Calculated properties

HfZr₂S₃Se₃ [R3, rhombohedral], isolated sheet, 3 ML by HISS+SOC -> mean electron effective mass 0.45 electron masses
MgScNiCu [F4̄3m, cubic] by PET-OMat-S (machine-learned potential) (remark: without LO-TO splitting) -> highest zone-center phonon frequency 282 cm⁻¹